compound & system & functional & remark & result \\
\hline
the gas-phase dissociative ionization e⁻ + MoO2(acac) → MoO(acac)⁺ + O + 2 e⁻ & acac: acetylacetonato & B2GP-PLYP-D3(BJ)//ωB97X-D3(BJ) & not checked against measurements & E$_{th}$ (thermochemical, 0 K) 13.14 eV \\
InGaZnO$_4$ in a low-density amorphous state at 5.24 g/cm³ & O atom (bonded to 2 In and 1 Ga at 1.86 to 2.16 Å), non-defective cell, melt-quench realization 6 & HSE06 on r2SCAN geometries & such values missed their lab check; a learned potential made the glass & ¹⁷O quadrupolar coupling constant C_Q 4.49 MHz \\
gas-phase dissociation GaH3(OMe2) → GaH3 + Me2O & - & B2GP-PLYP-D3(BJ)//ωB97X-D3(BJ) & not checked against measurements & D_0 0.68 eV \\
Ru(0001)-p(2×2)-O (θ = 1/4, hcp sites) & Si atom (in ClHSi; bonded to H and Cl, and to O and 2 Ru of the surface) of reacted SiH3Cl (split into ClHSi (on O and Ru) and 2 × H (on Ru)), at a coverage of 0.99/nm² & RPBE ΔSCF on r2SCAN+rVV10 geometries & its lab check passed, but had no case like this; other products may be lower & silicon 2p3/2 electron binding energy below the Fermi level after calibration against a single experimental peak 100.32 eV \\
amorphous HfO2 and amorphous SiO2 between TiN(001) electrodes with 1.7 more O per nm² & O atom (bonded to 1 Ti at 2.06 Å, 2 Hf at 2.14 to 2.21 Å and 1 La at 2.48 Å; bonded to the added La; 2.1 Å into the amorphous HfO2 from the electrode's outer plane) at La on Hf's site (2.9 Å into the amorphous HfO2 from the electrode's outer plane) in a stack & r2SCAN ΔSCF & atoms' shifts narrowly missed their lab check; one small model of the interface; includes a wider rearrangement of the stack; the shift's zero is unsure by a few tenths of an eV & O 1s CLS vs. the mean BE 3–5.5 Å from the metal in defect-free a-HfO$_2$ -0.65 eV \\
pseudomorphic Nb overlayer on clean MgO(100) & - & rev-vdW-DF2 & the same calculation in r2SCAN+rVV10 missed its lab check on wetting; the program warned about an electronic state & binding energy per atom of the first monolayer relative to free atoms (positive = bound) 5.26 eV \\
the reaction SiH3CH2CHCH2* → SiH2CH2CHCH2* + H* on Ni/Si-terminated NiSi(111) & - & optB88-vdW//rev-vdW-DF2 & not checked against measurements & ΔE$_{rxn}$ (species adsorbed separately) -0.87 eV \\
gas-phase dissociative ionization e⁻ + Co(allyl)(CO)3 → Co(allyl)(CO)2 + CO⁺ + 2 e⁻ & - & ωB97M-V//ωB97X-D3(BJ) & not checked against measurements & E$_{th}$ (thermochemical, 0 K) 15.08 eV \\